We ran transition-state theory on rev-vdW-DF2//r2SCAN+rVV10 on the reaction [C5H13O2Si]* + Ru(chd)(CO)3 → [C5H13O2Si]Ru(chd)(CO)2* + CO (Ru(chd)(CO)3 = tricarbonyl(1,3-cyclohexadiene)ruthenium) at a full inhibitor layer of trimethoxy(propyl)silane (bound by Si(nPr)(OMe)3 + H* → SiC5H13O2* + CH4O; 2.8 per nm²) on non-crystalline SiO₂ with 4.1 surface OH groups per square nanometer (1.45 nm² cell, gas at 10 Pa) (remark: not checked against measurements; one patch of a glass that a learned potential made; the slab has a lower form; with estimated vibrations) and found that its Arrhenius activation energy of the gaseous product's desorption step, 250 °C is 0.07 eV and its log10 of the desorption rate constant of the gaseous product in s⁻¹ at 250 °C is 11.4.

When the reaction Hf(NMe2)3* → Hf(NMe2)2* + NMe2* (further dissociation; following Hf(NMe2)4 → Hf(NMe2)3* + NMe2*; the grafted Hf is bonded to two O of the surface) on bare amorphous InGaZnO4 (1.16 nm² cell) is calculated with HSE06-D3(BJ)//r2SCAN+rVV10 (remark: not checked against measurements; one patch of a glass that a learned potential made; other bonds change too), the transition-state energy relative to an intermediate is 0.96 eV and the reverse barrier from an intermediate is 1.25 eV.

When Si–Ge bond cleavage in SiH₂(GeH₃)-GeH₃ (a cluster model of SiGe) by NH₃ in aqueous solution (3 further explicit waters, etchant at 1 mol/L, direct path with no adduct) is calculated with ωB97M-V/SMD//B3LYP-D4 (remark: this method missed its lab check), the electronic complexation energy (reactant complex minus separated reactants) is -22.8 kJ mol⁻¹, the Eel(INT, bond broken, new group on the center) − Eel(separated reactants) is 48.8 kJ mol⁻¹, the electronic energy of TS2 (H transfer) relative to the separated reactants is 83.3 kJ mol⁻¹ and the electronic energy ΔE of the product complex referenced to the free reactants is -66.0 kJ mol⁻¹.

We ran HISS on O_i in a-In-Ga-Zn-O (In:Ga:Zn = 1:2:1) (at a site where it rests at charge 0 as a peroxide ion, with O bonded to Zn at 2.04 Å, Zn at 2.04 Å, Zn at 2.05 Å, and O bonded to Ga at 2.01 Å, In at 2.20 Å, Fermi level at the conduction band minimum, against ½O2) (remark: a learned potential made the glass; not checked against measurements, and a related check on crystals missed; a single hole may be bound too weakly; one site in one model) and found that its E^f (q = -1) is -0.53 eV.

We ran rev-vdW-DF2 on the band of the O-H stretch of OH bonded to Hf (3 modes per cell) on hydroxylated monoclinic HfO2(-111), with 2.3 terminal OH, 2.3 bridging OH and 2.3 H2O per nm² (1.3 nm² cell) and found that its mean bond length ⟨r⟩ of the stretching bonds is 0.973 Å.

We ran rev-vdW-DF2 on the reaction Mo(N(CH3)2)4* + H* → Mo(N(CH3)2)3* + HN(CH3)2* on Mo(321) (remark: this method missed its lab check; the barrier may be far too high, as the path may not begin at the reactant's lowest pose; only an estimate, as no saddle converged; further bonds break past the saddle) and found that its activation energy relative to the separately adsorbed reactants is 0.85 eV.

When Rh self-diffusion along the Σ7 (321)[-111] symmetric tilt grain boundary in fcc Rh is calculated with PBEsol (remark: the same calculation in r2SCAN missed its lab check), the V_Rh migration barrier along [1̄11] is 0.57 eV, the V_Rh migration barrier along [14̄5] is 0.91 eV, the Rh SIA migration energy along [1̄11] is 0.90 eV and the Rh SIA migration energy along [14̄5] is 1.24 eV.

When Hf on Si's site in β-Si3N4 (space group P63/m) (net spin 0 μB at charge 0 and 1 μB at charge -1) is calculated with r2SCAN (remark: such values missed their lab check), the PL band width W(0 K) for hole capture by the -1 state is 0.59 eV.

When SiH adsorbed on Si-terminated C54-TiSi2(111) precovered with 17.6 Si per nm² (1.36 nm² cell) is calculated with r2SCAN+rVV10//rev-vdW-DF2 (remark: the same calculation in rev-vdW-DF2 missed its lab check on clean surfaces; the surface itself rearranges; the layer rearranges into a lower form than its reference; an adsorbed state may be short-lived; the layer has a lower arrangement that the search missed; the search may have missed a lower arrangement of the layer), the ΔEf [SiH₄(g)/H₂(g) reference] is -0.20 eV and the shift in adsorption energy vs. the clean surface (positive if weaker) is -0.14 eV.

When the aqueous cleavage of the Ti-N bond of Ti(OOH)(OH)2-NHTi(OH)3 (a cluster model of titanium nitride in peroxide) by HF2⁻ (3 further explicit waters, etchant at 1 mol/L, a path on which the metal first binds the new group) is calculated with r2SCAN-D4/SMD//B3LYP-D4 (remark: this method missed its lab check; includes the metal's uptake of water; the metal may hold too few waters; forms with a further bridge, which can be much lower, were left out), the ΔG of the reactant complex vs. separated reactants (25 °C) is -5.7 kJ mol⁻¹, the ΔG at 25 °C from the separated reactants to the first transition state (Ti–F bond formation with hydrogen transfer) is 17.5 kJ mol⁻¹, the ΔG(INT1) at 25 °C relative to separated reactants (scissile bond intact, incoming non-water ligand coordinated to the metal) is -28.3 kJ mol⁻¹, the G(TS2) − ΣG(isolated reactants) for the Ti–F bond-forming step at 25 °C is -9.3 kJ mol⁻¹, the free energy of intermediate 2, with the bond unbroken and a new non-aqua ligand on the metal centre, relative to the isolated reactants at 25 °C is -60.9 kJ mol⁻¹ and the TS3 free energy vs. free reactants (Ti-N bond rupture, 25 °C) is -37.9 kJ mol⁻¹.

We ran rev-vdW-DF2 on a 6-atom Cu cluster on Si(100)-(2×1), with one H on each dimer atom (unreacted with the surface) (remark: the same calculation in r2SCAN+rVV10 missed its lab check; rests on an intact structure that is metastable against reacting with the surface; the flat form isn't level) and found that its energy of the heaped or upright form less the flat-lying form is -0.15 eV.

When a Si atom (bonded to 3 O at 1.56 Å; 2.2 Å from the defect's centre; 1.5 Å into the amorphous SiO2 from the interface) at an O vacancy (charge +2; 0.4 Å into the amorphous Si3N4 from the interface) in a stack of SiO₂/Si₃N₄ stack is calculated with HSE06 (remark: one small model of the interface), the ground-state Si partial charge from intrinsic atomic orbitals is 1.90 e.

When an ordered monolayer of the amine C12H27N (R-NH2 → RNH2*, R = dodecyl) on clean Ru(0001) (3.97 molecules per nm², 1 per cell) is calculated with r2SCAN+rVV10 on rev-vdW-DF2 geometries (remark: not checked against measurements), the energy of reaction per attached molecule starting from the unfunctionalised substrate and the gas (negative if downhill) is -2.21 eV and the WF of the uncoated surface is 5.17 eV.

We ran PBEsol on the band of the symmetric Si-H stretch of SiH3 bonded to Si (one mode per cell) at the reacting site after the step SiH4(g) → SiH3* + H* (at the two atoms of one dimer (bare Si and bare Si)) on clean Si0.5Ge0.5(001)-2×1 (2.5 nm² cell) (remark: not checked against measurements; the product may have lower forms) and found that its surface-normal component of the infrared intensity per cell is 16 km/mol.

When monoclinic (P21/c) Hf0.5Zr0.5O2 with Al on 12.5% of the cation sites and Ta on 12.5% of the cation sites (stress-free, one quasi-random Hf12Zr12Al4Ta4O64 cell) is calculated with r2SCAN+rVV10, the mass density is 7.869 g cm⁻³ and the effective infrared-active mode frequency is 342 1/cm.

We ran LDA on the 8-formula-unit perovskite CaTiO₃ cell containing 2 Y in place of Ca and 1 vacant Ca site (lowest arrangement found, stress-free, space group Pm, pseudocubic axes a ≤ b ≤ c) (remark: not checked against measurements; the perovskite cell's tilts and polarity may come from its cation order; includes local shifts around the defects) and found that its mean Ti polar displacement ⟨ua⟩ is 0.000 Å, its avg. Ti polar shift ∥ b is 0.035 Å and its average polar shift of Ti in the c direction is 0.070 Å.